ScY7O12(110) slab (C2/c), YO2 termination above Y2O2, from the bulk band edges by r2SCAN → VBM depth below vacuum 5.30 eV
Be2Si2As3P (C2), C on the As site (C_{As}), Wyckoff 4c, x = 0.25, y = 0.26, z = 0.77, in the chemical potential limit that most favors the defect by r2SCAN with HSE06 band edges → formation energy at the VBM for charge state 0 2.34 eV, formation energy at the VBM for charge state -1 2.39 eV
UK2O4 (I4/mmm), Co on the U site (Co_{U}) by HSE06 → charge-state transition level (2+/+) referenced to the VBM 0.34 eV, charge-state transition level (2+/+) under the CBM 3.58 eV, charge-state transition level (+/2-) referenced to the VBM 1.38 eV, charge-state transition level (+/2-) under the CBM 2.54 eV, charge-state transition level (2-/3-) referenced to the VBM 2.27 eV, charge-state transition level (2-/3-) under the CBM 1.64 eV
BeNH (P4/nmm) by r2SCAN+rVV10 → shortest N–H distance 1.01 angstrom, shortest Be–N distance 1.73 angstrom
CeS2Br2 (C2/m) by HSE06 → calculated Eg (monolayer) 1.80 eV
Pd9Mn7 (I4/mmm), dilute Ru dopant by r2SCAN (remark: it replaces Pd; with a chemical potential of -0.35 eV for the replaced atom) → solution energy referenced to the solute's elemental chemical potential 1.03 eV
orthorhombic YF3 (Pnma), Mg on the Y site (Mg_{Y}) by r2SCAN with HSE06 band edges (remark: further charges may be stable) → no-phonon line energy for electron trapping by the defect in charge state 0 7.67 eV, relaxation energy E_rel (electron capture, initial charge 0) 2.73 eV, mean energy of the phonons coupled to electron capture by a center of charge 0 55 meV, S (Huang–Rhys, lower bound) for e⁻ capture at q = 0 50.0, classical electron capture barrier for charge state 0 2.23 eV, photoluminescence peak energy for radiative recombination of a conduction-band electron with the defect in charge state 0 4.94 eV
Bi2TeS2 (R3m), electron self-trapping by r2SCAN+rVV10 (remark: no self-trapped carrier was found) → self-trapping energy 0.00 eV
C10H8CoN6O4S2(011) slab (P-1), half a layer of S termination above half a layer of CN, half a layer of Co, half a layer of CN, half a layer of S and HO, from the bulk band edges by HSE06 → electron affinity χ 4.24 eV
Ag2BaS2(10-11) slab (P-3m1), Ag termination above S, from the bulk band edges by r2SCAN → electron affinity χ 2.97 eV
Bi2S2.25Se0.75 (Pnma), random substitutional alloy by r2SCAN+rVV10 → volume 26.0 Å³/atom
δ-Mn2GeO4(101) slab, O termination above O, from the bulk band edges by HSE06 → electron affinity χ 2.85 eV
C8H12Br2O4 (P21/c), vacant Br site (Vac_{Br}) by HSE06 → charge-state transition level (+/0) referenced to the VBM 2.01 eV, charge-state transition level (+/0) under the CBM 3.67 eV, charge-state transition level (0/-) referenced to the VBM 4.45 eV, charge-state transition level (0/-) under the CBM 1.23 eV
Ca2TiO4 (Pnma) by r2SCAN → formation energy relative to the convex hull 0.0 meV per atom, E_coh 6.27 eV atom⁻¹, crystallographic density Dx 3.08 g/cm^3
Zr4NiP (P4/mcc), (100) surface, ending in Zr over Ni and, on the other side, ending in Zr over P by r2SCAN → averaged surface energy E_surf 2.08 J m-2, azimuthally averaged mean surface stress (tensile > 0) 1.7 N/m
NbLiO2 (P63/mmc), H in an interstitial position (H_{i}) by DD-RSH-CAM → charge-state transition level (+/0) referenced to the VBM 1.82 eV, charge-state transition level (+/0) under the CBM 0.76 eV, charge-state transition level (0/-) referenced to the VBM 2.03 eV, charge-state transition level (0/-) under the CBM 0.55 eV
AlCr2C MAX phase (P63/mmc), neutral vacant Cr site (Vac_{Cr}), at the Cr-rich extreme by r2SCAN → formation energy of the unrelaxed defect 2.51 eV, change in total magnetic moment 2.4 Bohr magnetons
rutile SnO2 (P42/mnm), N on O's site next to N on O's site by PBE0 → binding energy (energy cost of separating the pair) for (N_{O}–N_{O})^3+ formed from N_{O}^0 + N_{O}^3+ 3.44 eV, binding energy (energy cost of separating the pair) for (N_{O}–N_{O})^2+ formed from N_{O}^0 + N_{O}^2+ 2.57 eV, binding energy (energy cost of separating the pair) for (N_{O}–N_{O})^0 formed from N_{O}^0 + N_{O}^0 -0.01 eV, binding energy (energy cost of separating the pair) for (N_{O}–N_{O})^- formed from N_{O}^- + N_{O}^0 0.07 eV, binding energy (energy cost of separating the pair) for (N_{O}–N_{O})^2- formed from N_{O}^- + N_{O}^- -0.25 eV
C14H6Ag2N2NiO10 (P-1) by HSE06 → calculated Eg (monolayer) 3.15 eV
BaTe2(001) slab (Pnma), Te termination above Ba, from the bulk band edges by r2SCAN+rVV10 → electron affinity χ 3.29 eV
Sn0.375Ge0.625Se (Pnma), random substitutional alloy by r2SCAN+rVV10 → E_form -0.31 eV atom⁻¹
Sc4SeS5 (C2/m), (100) surface, ending in Sc over 2 S, from the bulk band edges by HSE06 → VBM depth below vacuum 5.88 eV
As2O3 (P42/n) by r2SCAN+rVV10 → layer thickness between outermost atomic planes 1.51 angstrom, strain ε of the layer when freed from the bulk -2.2 %, interlayer d-spacing of the bulk 3.60 angstrom, distance of closest approach between atoms of different layers 2.87 angstrom
W2AgYO8(110) slab (C2/m), O termination above O and YAgO2 by r2SCAN → directionally averaged tensile surface stress 0.5 N/m